First-principles data

Compound; Space group; Case; Functional; γ_surf [J/m2]
Cs4 Ge13 K3; P3m1; (10-10) face; r2SCAN; 0.12